GaN, Ge_{N} defect, μ_tot(q = +3) = 2 μB, μ_tot(q = +2) = 3 μB / HISS (remark: one charge is never the lowest (negative U); the same atoms are lower as another defect; the spin is unsure; this method missed its lab check) / (3+/2+) thermodynamic transition level above the valence band edge 0.56 eV / (3+/2+) thermodynamic transition level below the conduction band edge 3.50 eV
β-Ga2O3, C_{O} defect, at the O site with 3 Ga neighbors (average distance 1.87 Å), spin moment 0 μB in the 0 charge state and 1 μB in the -1 charge state / HISS (remark: this method missed its lab check) / acceptor ionization energy (0/1−) 4.26 eV / (0/1−) thermodynamic transition level below the conduction band edge 1.13 eV
extra Zn atom in phosphosilicate glass with one P to eight Si, ground-state site in each structural model, averaged over models / HSE06 on r²SCAN geometries (remark: not checked against measurements; the glass is a bond-switching model) / (2+/1+) thermodynamic transition level above the valence band edge 3.32 eV / (1+/0) thermodynamic transition level above the valence band edge 3.34 eV
Bi adatom defect in free-standing monolayer WSe2 (2H phase) / r²SCAN+rVV10 + spin-orbit coupling (remark: such values missed their lab check) / acceptor ionization energy (0/1−) 1.78 eV / (0/1−) thermodynamic transition level below the conduction band edge -0.36 eV / (0/-1) transition level referenced to vacuum -3.31 eV
monoclinic HfO2 [P2_1/c, monoclinic], Si_{O} defect, 4e site, 3 Hf + 1 O neighbors, mean distance 2.19 Å / r²SCAN with HSE06 band edges (remark: the host's gap may be too narrow) / (2+/0) thermodynamic transition level above the valence band edge 4.20 eV / (2+/0) thermodynamic transition level below the conduction band edge 1.49 eV
zinc-blende AlP, Cr_{Al} defect / HSE06 (remark: less sure for a partly filled d or f shell; this method missed its lab check) / (1+/0) thermodynamic transition level above the valence band edge 0.53 eV / donor ionization energy (1+/0) 1.76 eV / acceptor ionization energy (0/1−) 1.39 eV / (0/1−) thermodynamic transition level below the conduction band edge 0.89 eV
4H-SiC, Mo_{Si} defect, 2a site, CN = 4 (C), d_avg = 1.88 Å / HSE06 (remark: less sure for a partly filled d or f shell; a charge may not be stable; the host's gap may be too narrow) / acceptor ionization energy (0/1−) 3.05 eV / (0/1−) thermodynamic transition level below the conduction band edge 0.09 eV
alpha-quartz SiO2 [P3221], interstitial O next to interstitial O, in its lowest form at each charge / HSE06 (remark: not checked against measurements) / (1−/2−) thermodynamic transition level above the valence band edge 5.23 eV / rate of change with pressure of ET − EV for the (-1/-2) level -39 meV/GPa / pressure coefficient of the (-1/-2) transition level relative to the conduction band, as depth below the CBM 144 meV/GPa
diamond (C), Be_{C} defect, μ_tot(q = -1) = 1 μB, μ_tot(q = -2) = 0 μB / HSE06 / (1−/2−) thermodynamic transition level above the valence band edge 2.25 eV / (1−/2−) thermodynamic transition level below the conduction band edge 3.05 eV
alpha-Al2O3, Sb_{Al} defect / HSE06 (remark: a charge may not be stable; the host's gap may be too narrow) / acceptor ionization energy (0/1−) 6.81 eV / (0/1−) thermodynamic transition level below the conduction band edge 1.30 eV / (1−/2−) thermodynamic transition level above the valence band edge 6.90 eV / (1−/2−) thermodynamic transition level below the conduction band edge 1.21 eV
ferroelectric orthorhombic ZrO2, Mo_{Zr} defect / r²SCAN with HSE06 band edges (remark: less sure for a partly filled d or f shell; a charge may not be stable; the carriers may be the host's own; the host's gap may be too narrow) / (3−/4−) thermodynamic transition level above the valence band edge 5.21 eV / (3−/4−) thermodynamic transition level below the conduction band edge 0.29 eV
ScAl7N8 [Cm], interstitial W, an ordered alloy / DD-RSH-CAM (remark: a lower state may be missing; spin-orbit coupling matters here, and is left out; less sure for a partly filled d or f shell; an unsure finite-size correction; this method missed its lab check) / (6+/5+) thermodynamic transition level above the valence band edge 1.05 eV / (6+/5+) thermodynamic transition level below the conduction band edge 4.96 eV
bixbyite In2O3 [Ia-3, cubic], La_{In} defect, substitutional on Wyckoff letter d (multiplicity 24), surrounded by 6 oxygen atoms averaging 2.19 Å away / DD-RSH-CAM (remark: less sure for a partly filled d or f shell; a charge may not be stable; the carriers may be the host's own; the host's gap may be too wide) / (2+/1+) thermodynamic transition level above the valence band edge 1.18 eV / (2+/1+) thermodynamic transition level below the conduction band edge 2.49 eV
rhombohedral MoS2, As_{i} defect / r²SCAN+rVV10 with HSE06 band edges (remark: a lower state may be missing) / (1+/1−) thermodynamic transition level above the valence band edge 0.65 eV / (1+/1−) thermodynamic transition level below the conduction band edge 0.78 eV
ZnInGaO4 [R3m], Be on In's site / r²SCAN with HSE06 band edges + a polaron self-interaction correction (remark: a charge may not be stable; the host's gap may be too narrow; the carriers probably lie mostly on the host's atoms; this method missed its lab check) / (1+/0) thermodynamic transition level above the valence band edge 0.88 eV / donor ionization energy (1+/0) 2.14 eV / acceptor ionization energy (0/1−) 0.90 eV / (0/1−) thermodynamic transition level below the conduction band edge 2.13 eV
substrate-free 1L h-BN with one adsorbed N atom / r²SCAN+rVV10 + spin-orbit coupling (remark: such values missed their lab check) / (1+/0) thermodynamic transition level above the valence band edge -0.18 eV / (+1/0) transition level referenced to vacuum -6.22 eV / acceptor ionization energy (0/1−) 2.00 eV / (0/-1) transition level referenced to vacuum -4.05 eV
ZnSe, P_{Zn} defect / r²SCAN with HSE06 band edges (remark: a charge may not be stable; an unsure finite-size correction; the host's gap may be too narrow) / (3+/2+) thermodynamic transition level above the valence band edge 0.12 eV / (3+/2+) thermodynamic transition level below the conduction band edge 2.30 eV
ordered Hf0.5Zr0.5O2 [P-1, triclinic], C_{Hf} defect, chemically ordered alloy / r²SCAN with HSE06 band edges (remark: a charge may not be stable; the host's gap may be too narrow; the carriers probably lie mostly on the host's atoms) / acceptor ionization energy (0/1−) 4.34 eV / (0/1−) thermodynamic transition level below the conduction band edge 1.03 eV
β-Si3N4, Ir_{Si} defect, most stable geometry for each charge state / HSE06 (remark: the spin is unsure; not checked against measurements) / acceptor ionization energy (0/1−) 2.76 eV / rate of change with pressure of ET − EV for the (0/-1) level 15 meV/GPa / pressure coefficient of the (0/-1) transition level relative to the conduction band, as depth below the CBM -1 meV/GPa
free-standing ML β-ZrNCl containing one C_N point defect / rev-vdW-DF2 (remark: one charge is never the lowest in HSE06 (negative U); such values missed their lab check) / (1+/0) thermodynamic transition level above the valence band edge 0.88 eV / donor ionization energy (1+/0) 1.03 eV / (+1/0) transition level referenced to vacuum -6.00 eV / acceptor ionization energy (0/1−) 0.75 eV / (0/1−) thermodynamic transition level below the conduction band edge 1.16 eV / (0/-1) transition level referenced to vacuum -6.13 eV
substrate-free 1L-MoSi2N4 with one adsorbed H atom / dielectric-dependent range-separated hybrid r²SCAN (remark: depends on the cell's size; one charge is never the lowest in HSE06 (negative U); such values missed their lab check) / acceptor ionization energy (0/1−) 1.01 eV / (0/1−) thermodynamic transition level below the conduction band edge 1.84 eV / (0/-1) transition level referenced to vacuum -5.02 eV
added Ru atom in borophosphosilicate glass, 3 B + 2 P per 14 Si, ground-state site in each structural model, averaged over models / HSE06 on r²SCAN geometries (remark: not checked against measurements; the glass is a bond-switching model) / (2+/1+) thermodynamic transition level above the valence band edge 2.40 eV / (1+/0) thermodynamic transition level above the valence band edge 4.21 eV / acceptor ionization energy (0/1−) 4.99 eV
Li interstitial inside the layer of free-standing monolayer 2H-MoSe2 / rev-vdW-DF2 (remark: the same atoms are lower as another defect; such values missed their lab check) / acceptor ionization energy (0/1−) 1.04 eV / (0/1−) thermodynamic transition level below the conduction band edge 0.45 eV / (0/-1) transition level referenced to vacuum -4.49 eV / (1−/2−) thermodynamic transition level above the valence band edge 1.97 eV / (1−/2−) thermodynamic transition level below the conduction band edge -0.48 eV / (-1/-2) transition level referenced to vacuum -3.56 eV
cubic CeO2, Ru_{i} defect / r²SCAN with HSE06 band edges (remark: a lower state may be missing; less sure for a partly filled d or f shell; r2SCAN misplaces the host's 4f levels; an unsure finite-size correction; a charge may not be stable; the host's gap may be too narrow) / (4+/3+) thermodynamic transition level above the valence band edge 2.01 eV / (4+/3+) thermodynamic transition level below the conduction band edge 1.62 eV
diamond cubic Si [Fd-3m], interstitial Be, net spin 1 μB at charge +1 and 0 μB at charge 0, in a metastable form at charge 0 / HISS (remark: this method missed its lab check) / (1+/0) thermodynamic transition level above the valence band edge 1.20 eV / donor ionization energy (1+/0) 0.22 eV
zinc-blende Si0.5Ge0.5, H_{i}-O_{i} pair, chemically ordered alloy, most stable configuration at every charge state / r2SCAN (remark: not checked against measurements) / (1+/1−) thermodynamic transition level above the valence band edge 0.38 eV / rate of change with pressure of ET − EV for the (+1/-1) level -16 meV/GPa / pressure coefficient of the (+1/-1) transition level relative to the conduction band, as depth below the CBM -1 meV/GPa
HfSiO4 [I41/amd], F on O's site next to a vacancy of O, in its lowest form at each charge / r2SCAN (remark: its two charges lie on unlike sites or axes; not checked against measurements) / (1+/1−) thermodynamic transition level above the valence band edge 4.76 eV / rate of change with pressure of ET − EV for the (+1/-1) level 8 meV/GPa / pressure coefficient of the (+1/-1) transition level relative to the conduction band, as depth below the CBM 17 meV/GPa
substitutional Zr on the S site in freestanding 1T-ZrS2 monolayer / rev-vdW-DF2 (remark: such values missed their lab check) / (2+/1+) thermodynamic transition level above the valence band edge 0.35 eV / (2+/1+) thermodynamic transition level below the conduction band edge 0.79 eV / (+2/+1) transition level referenced to vacuum -6.24 eV / (1−/2−) thermodynamic transition level above the valence band edge 1.66 eV / (1−/2−) thermodynamic transition level below the conduction band edge -0.52 eV / (-1/-2) transition level referenced to vacuum -4.94 eV
ordered In0.75Al0.25As [P-43m, cubic], S_{As} defect, chemically ordered alloy / HSE06 + a hydrogenic model with r²SCAN's band mass (remark: spin-orbit coupling matters here, and is left out; this method missed its lab check) / (1+/0) thermodynamic transition level above the valence band edge 1.04 eV / donor ionization energy (1+/0) 0.00 eV
Y interstitial in hydrogenated amorphous silicon nitride (a-SiN:H, 20 at.% H), ground-state site in each structural model, averaged over models / r²SCAN+rVV10 on r²SCAN geometries (remark: not checked against measurements; the glass is a bond-switching model; the guest binds to a flaw of the glass in some cells) / (1+/0) thermodynamic transition level above the valence band edge 3.31 eV
zinc-blende AlAs [F-43m], Ge on Al's site / HSE06 (remark: this method missed its lab check) / (1+/0) thermodynamic transition level above the valence band edge 1.85 eV / donor ionization energy (1+/0) 0.24 eV
tetragonal rutile SnO2, Sb_{Sn} defect / r²SCAN with HSE06 band edges + a hydrogenic model with r²SCAN's band mass (remark: the host's gap may be too narrow; this method missed its lab check) / (1+/0) thermodynamic transition level above the valence band edge 2.83 eV / donor ionization energy (1+/0) 0.02 eV [experiment: SnO2 (P42/mnm): defect level below the conduction band 35 meV (for Sb, donor); SnO2 (rutile, P42/mnm): defect level below the conduction band 0.0275 eV (for Sb, donor, donor density 9.4e16 cm-3)]